Computed values

Q: What does r2SCAN+rVV10 give for a film of Bi$_2$Se$_3$ (0001) on cubic CdSe (111)A?
A: The work of separation W$_{sep}$ is 0.321 J m⁻², the shortest nearest-neighbour distance across the interface is 2.43 Å and the interface dipole is 0.587 eV.

Q: What does r2SCAN+rVV10 give for a film of c-BN (110) on BiNbO$_4$ (010)?
A: The work of separation W$_{sep}$ is 0.258 J m⁻², the shortest nearest-neighbour distance across the interface is 3.06 Å and the interface dipole is -0.114 eV.